Calculated properties

Si vacancy with N in place of C beside it near the interface of SiO2 on the polar faces of 4H-SiC, 3.2 Å deep in 4H-SiC, interface 1, Si-face (0001) 4H-SiC/SiO2 by HISS (remark: one site in one model; the same calculation in HSE06 missed its lab check) -> Fermi level above the 4H-SiC VBM at which charge states -1 and -2 have equal formation energy 2.58 eV, Fermi level above the 4H-SiC VBM at which charge states -2 and -3 have equal formation energy 3.21 eV
interstitial carbon close to the interface of Al2O3 with the (0001) face of 4H-SiC, amorphous Al2O3 on 4H-SiC(0001) (Si face), interface no. 1, 1.1 Å from the interface into the Al2O3, coordinated by 1 Al + 2 O at q = +2 and by 3 Al + 1 O at q = -2 by r²SCAN (remark: one site in one model; a metastable level in HSE06; includes a wider rearrangement of the stack; its depth differs with its charge; the same calculation in HSE06 missed its lab check) -> Fermi level above the 4H-SiC VBM at which charge states 0 and -1 have equal formation energy 2.21 eV